With rev-vdW-DF2//r2SCAN+rVV10, we obtain for the reaction OH* + OctPO3H2 → C8H18O3P* + H2O (OctPO3H2 = octylphosphonic acid) on amorphous SiO2 with 4.1 OH per 100 Å² of surface (in-plane cell area 2.90 nm²) (remark: not checked against measurements; one patch of a glass that a learned potential made; the slab has a lower form) a reaction energy (from the separated reactants to the adsorbed products) of -1.23 eV, a reaction energy (from the separated reactants to the separated products) of -1.11 eV and a desorption energy of the gaseous product of 0.12 eV. Calculations on a Ga atom (bonded to 4 O; 2.72 Å from the defect) at interstitial H (charge -1; as H on metal; nearest metals Zn at 1.6 Å, Ga at 1.8 Å, Ga at 2.7 Å, In at 3.1 Å and Ga at 3.3 Å) in InGaZnO4 (amorphous) with LAK on r2SCAN geometries (remark: such values missed their lab check; a learned potential made the glass; usually not the lowest form at this charge; the sign means little, as η is near 1) yield a quadrupole coupling C_Q of ⁷¹Ga of -8.9 MHz.